Calculated properties

Crystal; Symmetry; Case; Theory; Remark; Result
Ta3Nb2Au; P4/mmm; neutral Nb-on-Ta antisite (next to 4 Au, 4 Nb and 6 Ta), 24-atom cell; r2SCAN meta-GGA; -; "average displacement of first-nearest-neighbor atoms away from the defect site 0.005 Å; largest displacement of a host atom 0.030 Å"
monoclinic Al5InSb6; #6; neutral Sb monovacancy (V_Sb) (site 5 of 6), periodic cell with 24 atoms; r2SCAN meta-GGA; -; "average displacement of first-nearest-neighbor atoms away from the defect site -0.191 Å; largest displacement of a host atom 0.724 Å"
tetragonal NbCs2ClI5; #107; neutral I monovacancy (V_I) (site 2 of 2), periodic cell with 36 atoms; r2SCAN meta-GGA; -; "average displacement of first-nearest-neighbor atoms away from the defect site 0.195 Å; largest displacement of a host atom 1.351 Å"
orthorhombic Al2InAs3; #36; neutral Al-on-As antisite (Al_As) (next to 2 Al and 2 In), periodic cell with 36 atoms; r2SCAN meta-GGA; -; "average displacement of first-nearest-neighbor atoms away from the defect site 0.066 Å; largest displacement of a host atom 0.159 Å"
rhombohedral Pd4Rh; #166; neutral Pd monovacancy (V_Pd) (next to 9 Pd and 3 Rh), periodic cell with 35 atoms; r2SCAN meta-GGA; -; "average displacement of first-nearest-neighbor atoms away from the defect site -0.053 Å; largest displacement of a host atom 0.075 Å"
rhombohedral InAu2Ba; #166; neutral Au monovacancy (V_Au), periodic cell with 32 atoms; r2SCAN meta-GGA; -; "average displacement of first-nearest-neighbor atoms away from the defect site -0.010 Å; largest displacement of a host atom 0.103 Å"
SnGe4Se3Te2; P1; neutral Se-on-Ge antisite (site 1 of 4), 30-atom cell; DFT (PBEsol); -; "average displacement of first-nearest-neighbor atoms away from the defect site 0.083 Å; largest displacement of a host atom 0.269 Å"
tetragonal Ru3Sc4Si; #123; neutral Ru-on-Si antisite (Ru_Si), periodic cell with 32 atoms; r2SCAN meta-GGA; -; "average displacement of first-nearest-neighbor atoms away from the defect site 0.000 Å; largest displacement of a host atom 0.096 Å"
hexagonal ZnPd3Pt3; #176; neutral Pt-on-Zn antisite (Pt_Zn), periodic cell with 28 atoms; r2SCAN meta-GGA; -; "average displacement of first-nearest-neighbor atoms away from the defect site 0.018 Å; largest displacement of a host atom 0.043 Å"
monoclinic W5Ta3C3N5; #6; neutral C monovacancy (V_C) (next to 3 Ta and 2 W), periodic cell with 32 atoms; r2SCAN meta-GGA; -; "average displacement of first-nearest-neighbor atoms away from the defect site -0.046 Å; largest displacement of a host atom 0.348 Å"
tetragonal InMn2CuSe4; #121; neutral Cu-on-Se antisite (Cu_Se), periodic cell with 32 atoms; DFT (PBEsol); -; "average displacement of first-nearest-neighbor atoms away from the defect site -0.605 Å; largest displacement of a host atom 0.776 Å"
cubic Rh7W; #225; neutral W-on-Rh antisite (W_Rh) (next to 12 Rh), periodic cell with 32 atoms; r2SCAN meta-GGA; -; "average displacement of first-nearest-neighbor atoms away from the defect site -0.017 Å; largest displacement of a host atom 0.017 Å"
tetragonal Ti5HfN6; #123; neutral Hf-on-Ti antisite (Hf_Ti) (site 2 of 3), periodic cell with 48 atoms; r2SCAN meta-GGA; -; "average displacement of first-nearest-neighbor atoms away from the defect site 0.036 Å; largest displacement of a host atom 0.054 Å"
trigonal Co4Ru3Ge2Si2; #156; neutral Si-on-Ru antisite (Si_Ru) (7-fold site), periodic cell with 33 atoms; DFT (PBEsol); -; "average displacement of first-nearest-neighbor atoms away from the defect site -0.050 Å; largest displacement of a host atom 0.267 Å"
tetragonal Ga3AgBa; #107; neutral Ga-on-Ag antisite (Ga_Ag), periodic cell with 25 atoms; r2SCAN meta-GGA; -; "average displacement of first-nearest-neighbor atoms away from the defect site -0.021 Å; largest displacement of a host atom 0.026 Å"
monoclinic SnMn2S6; #12; neutral S monovacancy (V_S) (next to 1 Mn and 2 Sn), periodic cell with 27 atoms; r2SCAN+rVV10; -; "average displacement of first-nearest-neighbor atoms away from the defect site 0.085 Å; largest displacement of a host atom 0.212 Å"
monoclinic Cd3Mg2SSe4; #8; neutral Mg monovacancy (V_Mg) (next to 3 S and 1 Se), periodic cell with 30 atoms; r2SCAN meta-GGA; -; "average displacement of first-nearest-neighbor atoms away from the defect site 0.138 Å; largest displacement of a host atom 0.278 Å"
trigonal AlWNbC; #164; neutral Al-on-C antisite (Al_C) (next to 6 W), periodic cell with 32 atoms; r2SCAN meta-GGA; -; "average displacement of first-nearest-neighbor atoms away from the defect site 0.246 Å; largest displacement of a host atom 0.605 Å"
monoclinic Sn2Ge2STe3; #6; neutral Te monovacancy (V_Te) (next to 1 Ge and 2 Sn), periodic cell with 32 atoms; r2SCAN+rVV10; -; "average displacement of first-nearest-neighbor atoms away from the defect site -0.590 Å; largest displacement of a host atom 0.651 Å"
Pd5Cu5B2; F-43m; neutral Pd vacancy (14-fold site), 24-atom cell; r2SCAN meta-GGA; -; "average displacement of first-nearest-neighbor atoms away from the defect site -0.013 Å; largest displacement of a host atom 0.095 Å"
rhombohedral SnGe4Si9; #160; neutral Si monovacancy (V_Si) (site 3 of 9), periodic cell with 42 atoms; r2SCAN meta-GGA; doubtful: a label or description may not fit the structure that was computed; average displacement of first-nearest-neighbor atoms away from the defect site -0.546 Å
CaIr4Zn8; I4/mmm; neutral Zn vacancy (next to 1 Ca, 4 Ir and 5 Zn), 26-atom cell; r2SCAN meta-GGA; -; "average displacement of first-nearest-neighbor atoms away from the defect site -0.057 Å; largest displacement of a host atom 0.753 Å"
tetragonal PtCo3Fe2; #123; neutral Pt monovacancy (V_Pt), periodic cell with 24 atoms; r2SCAN meta-GGA; -; "average displacement of first-nearest-neighbor atoms away from the defect site -0.043 Å; largest displacement of a host atom 0.078 Å"
monoclinic NiMo9Si6; #5; neutral Si monovacancy (V_Si) (next to 8 Mo and 2 Si), periodic cell with 32 atoms; r2SCAN meta-GGA; -; "average displacement of first-nearest-neighbor atoms away from the defect site -0.035 Å; largest displacement of a host atom 0.095 Å"